DFT results

Compound	System	Functional	Remark	Bader charge of the reacting Cu atom at the transition state [e]	Bader charge of the reacting Co atom at the transition state [e]	Bader charge of the reacting C atom at the transition state [e]
bare Cu(111) slab	reaction Co(CO)3(NO) → Co(CO)2(NO)* + CO* at a full inhibitor layer of aniline (bound by aniline → C6H6N* + ½ H2; 5.4 per nm²), 1.48 nm² supercell	r2SCAN+rVV10	a surface atom is drawn up, over an unknown barrier; an unconfirmed saddle	0.62	0.69	1.02